Simulation summary

β-Si3N4(0001) with 6.0 NH2 and 6.0 NH per nm², band of the Si-N stretch of NH2 bonded to Si (mixed with the motion of the slab's own bonds; 3 modes per cell) at the reacting site before the step N-H* + Hf(OMe)4 → N-Hf(OMe)3* + MeOH, 1.5 nm² cell
functional: rev-vdW-DF2
mean length of the stretching bonds: 1.741 Å

bare silicon (001) surface with a 2×1 reconstruction, band of the Si-H stretch of SiH bonded to two Cl and Ge (one mode per cell) at the reacting site after the step SiH2Cl2(g) → SiHCl2* + H* (at neighbouring atoms of two dimers in one row (bare Ge and bare Ge)), A_cell = 2.4 nm²
functional: rev-vdW-DF2
remark: the product may have lower forms
mean length of the stretching bonds: 1.491 Å

hydroxylated α-Al₂O₃(0001) slab bearing 15.3 bridging OH per square nanometer of surface, band of the Si-H stretch of SiH2 bonded to Cl and O (2 modes per cell) at the reacting site after the step O-H* + SiH2Cl2 → O-SiH2Cl* + HCl, A_cell = 1.4 nm²
functional: rev-vdW-DF2
remark: the product may have lower forms
mean length of the stretching bonds: 1.489 Å

a-SiO₂ (4.1 OH/nm²), band of the O-H stretch of OH bonded to Si (2 modes per cell) at the reacting site before the step O-H* + SiMe2(NMe2)2 → O-SiMe(NMe2)2* + CH4, A_cell = 1.5 nm²
functional: r²SCAN+rVV10
remark: one small patch, and a learned potential made the glass
mean length of the stretching bonds: 0.959 Å
Cartesian force constant between the bond's two atoms (along the bond): 50.8 eV/Å²

otherwise hydrogen-terminated Ge(110) surface, band of the Ge-Si stretch of SiH2 bonded to C and Ge (one mode per cell) at the reacting site after the step SiH3CH3(g) → SiH2CH3* + H* (at two bonded surface atoms (bare Ge and bare Ge)), A_cell = 1.4 nm²
functional: DFT-PBEsol
remark: the product may have lower forms
mean length of the stretching bonds: 2.397 Å

(-111) facet of monoclinic HfO₂ hydroxylated to 2.3 terminal and 2.3 bridging OH sites per nm², band of the antisymmetric Hf-O stretch of O bonded to three Hf (mixed with the skeletal bend at Hf bonded to seven O; antisymmetric Hf-O stretch of O bonded to two Hf; one mode per cell) at the reacting site after the step (O)2HfCl2* + H2O → (O)2HfCl(OH)* + HCl (earlier: HfCl4 binds at O-H and loses Cl as HCl, then the grafted group loses Cl as HCl to another O-H), A_cell = 1.3 nm²
functional: r²SCAN+rVV10
remark: the product may have lower forms
mean length of the stretching bonds: 1.951 Å
Cartesian force constant between the bond's two atoms (along the bond): 19.3 eV/Å²
share of the named motion in the band: 37 %

AlN(10-10), with one NH2 on each top Al and one H on each top N, band of the antisymmetric N-H stretch of weakly hydrogen-bonded NH2 bonded to Al and Mo (one mode per cell) at the reacting site after the step N-H* + MoO2Cl2 → N-MoO2Cl* + HCl, 0.9 nm² cell
functional: DFT-PBEsol
remark: the product may have lower forms
mean length of the stretching bonds: 1.031 Å

otherwise H-passivated (11-20) surface of 4H-SiC, band of the Si-H stretch of SiH bonded to three C (the higher in wavenumber of 2 such; 2 modes per cell) at the reacting site before the step SiH4(g) → SiH3* + H* (at two bonded surface atoms (bare Si and bare C)), A_cell = 1.1 nm²
functional: r²SCAN+rVV10
mean length of the stretching bonds: 1.485 Å
Cartesian force constant between the bond's two atoms (along the bond): 16.2 eV/Å²